Calculations on Rb2CuHgBr6 in P21/c with r2SCAN+U+rVV10 yield a mean Bader basin volume (Rb) of 29.5 Å³, a mean Bader basin volume (Cu) of 12.4 Å³, a mean Bader basin volume (Hg) of 22.1 Å³ and a mean Bader basin volume (Br) of 36.7 Å³.
With r2SCAN meta-GGA, we obtain for LaPd2Ga3 in P6/mmm a mean Bader basin volume (La) of 21.6 Å³, a mean Bader basin volume (Pd) of 18.9 Å³ and a mean Bader basin volume (Ga) of 16.9 Å³.
Calculations on C14H12Cl2Cu2N6 in C2/c with r2SCAN+rVV10 yield a mean Bader basin volume (Cu) of 14.1 Å³, a mean Bader basin volume (C) of 9.6 Å³, a mean Bader basin volume (N) of 10.7 Å³, a mean Bader basin volume (H) of 5.7 Å³ and a mean Bader basin volume (Cl) of 31.0 Å³.
Calculations on Ba3Ga2Ge4O14 in P321 with r2SCAN meta-GGA yield a mean Bader basin volume (Ba) of 23.7 Å³, a mean Bader basin volume (Ga) of 9.0 Å³, a mean Bader basin volume (Ge) of 7.2 Å³ and a mean Bader basin volume (O) of 14.6 Å³.
Calculations on C20H34N4O4S2 in P-1, no. 2 with r2SCAN+rVV10 yield a mean Bader basin volume (C) of 8.3 Å³, a mean Bader basin volume (H) of 5.9 Å³, a mean Bader basin volume (O) of 17.5 Å³, a mean Bader basin volume (N) of 15.4 Å³ and a mean Bader basin volume (S) of 26.2 Å³.
Calculations on Rh5IrZn4 in P4/mmm, no. 123 with r2SCAN meta-GGA yield a mean Bader basin volume (Rh) of 15.4 Å³, a mean Bader basin volume (Ir) of 15.7 Å³ and a mean Bader basin volume (Zn) of 10.3 Å³.
With r2SCAN meta-GGA, we obtain for Aurivillius-phase BaBi2Ta2O9 in I4/mmm, no. 139 a mean Bader basin volume (Ba) of 19.9 Å³, a mean Bader basin volume (Bi) of 19.0 Å³, a mean Bader basin volume (Ta) of 9.0 Å³ and a mean Bader basin volume (O) of 12.9 Å³.
With r2SCAN+rVV10, we obtain for Sc2PTe2 in R-3m a mean Bader basin volume (Sc) of 11.0 Å³, a mean Bader basin volume (P) of 28.2 Å³ and a mean Bader basin volume (Te) of 38.1 Å³.
With r2SCAN+rVV10, we obtain for CaLuCuTe3 in P2_1/m, no. 11 a mean Bader basin volume (Ca) of 15.0 Å³, a mean Bader basin volume (Lu) of 15.4 Å³, a mean Bader basin volume (Cu) of 15.1 Å³ and a mean Bader basin volume (Te) of 41.1 Å³.
With r2SCAN meta-GGA, we obtain for Hf5N2 in C2/c, no. 15 a mean Bader basin volume (Hf) of 18.4 Å³ and a mean Bader basin volume (N) of 11.7 Å³.
With r2SCAN meta-GGA, we obtain for VNiPd in Pmmm, no. 47 a mean Bader basin volume (V) of 9.9 Å³, a mean Bader basin volume (Ni) of 12.3 Å³ and a mean Bader basin volume (Pd) of 16.2 Å³.
Calculations on Ba3Co4Ga4 in I-42m, no. 121 with r2SCAN meta-GGA yield a mean Bader basin volume (Ba) of 26.1 Å³, a mean Bader basin volume (Co) of 16.4 Å³ and a mean Bader basin volume (Ga) of 23.8 Å³.
Calculations on ScPt2Al in Fm-3m, no. 225 with r2SCAN meta-GGA yield a mean Bader basin volume (Sc) of 9.3 Å³, a mean Bader basin volume (Pt) of 23.9 Å³ and a mean Bader basin volume (Al) of 6.9 Å³.
With r2SCAN+rVV10, we obtain for La2Y4Sb3N2 in I4/mmm a mean Bader basin volume (La) of 25.0 Å³, a mean Bader basin volume (Y) of 16.1 Å³, a mean Bader basin volume (Sb) of 43.8 Å³ and a mean Bader basin volume (N) of 17.3 Å³.
Calculations on MgPdGa4 in Cmcm, no. 63 with r2SCAN meta-GGA yield a mean Bader basin volume (Mg) of 6.9 Å³, a mean Bader basin volume (Pd) of 22.1 Å³ and a mean Bader basin volume (Ga) of 18.9 Å³.
With r2SCAN meta-GGA, we obtain for Y3MnCo8 in R3m a mean Bader basin volume (Y) of 14.1 Å³, a mean Bader basin volume (Mn) of 14.1 Å³ and a mean Bader basin volume (Co) of 15.1 Å³.
Calculations on SrCaMn(PO4)2 in P-1, no. 2 with r2SCAN+U yield a mean Bader basin volume (Sr) of 17.4 Å³, a mean Bader basin volume (Ca) of 11.8 Å³, a mean Bader basin volume (Mn) of 10.5 Å³, a mean Bader basin volume (P) of 2.8 Å³ and a mean Bader basin volume (O) of 15.3 Å³.
Calculations on Sc3Ni2Ga9 in Immm, no. 71 with r2SCAN meta-GGA yield a mean Bader basin volume (Sc) of 11.9 Å³, a mean Bader basin volume (Ni) of 14.7 Å³ and a mean Bader basin volume (Ga) of 17.6 Å³.
With r2SCAN meta-GGA, we obtain for La2Fe2Sn2C in C2/m, no. 12 a mean Bader basin volume (La) of 23.0 Å³, a mean Bader basin volume (Fe) of 15.6 Å³, a mean Bader basin volume (Sn) of 29.7 Å³ and a mean Bader basin volume (C) of 14.9 Å³.
Calculations on Ba2La2MgTi3O12 in P-3, no. 147 with r2SCAN meta-GGA yield a mean Bader basin volume (Ba) of 20.2 Å³, a mean Bader basin volume (La) of 17.7 Å³, a mean Bader basin volume (Mg) of 4.4 Å³, a mean Bader basin volume (Ti) of 6.8 Å³ and a mean Bader basin volume (O) of 12.4 Å³.
With r2SCAN meta-GGA, we obtain for La2Zn7Al in P-4m2 a mean Bader basin volume (La) of 23.1 Å³, a mean Bader basin volume (Zn) of 19.1 Å³ and a mean Bader basin volume (Al) of 15.2 Å³.
Calculations on CaIrIn6 in P4/mmm, no. 123 with r2SCAN meta-GGA yield a mean Bader basin volume (Ca) of 17.3 Å³, a mean Bader basin volume (Ir) of 25.2 Å³ and a mean Bader basin volume (In) of 26.4 Å³.
Calculations on C14H12BF2NO2 in Cc, no. 9 with r2SCAN+rVV10 yield a mean Bader basin volume (C) of 10.5 Å³, a mean Bader basin volume (H) of 6.3 Å³, a mean Bader basin volume (B) of 1.1 Å³, a mean Bader basin volume (O) of 14.7 Å³, a mean Bader basin volume (N) of 12.0 Å³ and a mean Bader basin volume (F) of 15.1 Å³.
Calculations on HfZr2NiIr2Ga3 in Amm2 with r2SCAN meta-GGA yield a mean Bader basin volume (Hf) of 13.1 Å³, a mean Bader basin volume (Zr) of 13.1 Å³, a mean Bader basin volume (Ni) of 15.2 Å³, a mean Bader basin volume (Ir) of 23.4 Å³ and a mean Bader basin volume (Ga) of 15.7 Å³.